At the LAK with a full core hole on r2SCAN geometries level, an O atom (of a hydroxyl; neighbours Ga at 1.90 Å (which has 4 O), In at 2.17 Å (5 O); H at 0.981 Å; 0.98 Å from the defect) at interstitial H (charge +1; as a hydroxyl; nearest metals Ga at 2.5 Å, Ga at 2.6 Å, In at 2.6 Å, Ga at 2.9 Å and Zn at 3.1 Å) in InGaZnO₄ (amorphous) (remark: such values missed their lab check; a learned potential made the glass) shows a ΔE_onset (O K-edge XAS, relative to the same atom without the defect) of 2.87 eV and an O K-edge XANES centroid shift (same atom, with defect minus without) of 1.08 eV.